{"compound": "full-Heusler Fe2NbAl", "space_group": "Fm-3m", "method": "PBEsol", "thermal pressure coefficient at 300 K (PBEsol) [MPa/K]": 4.62}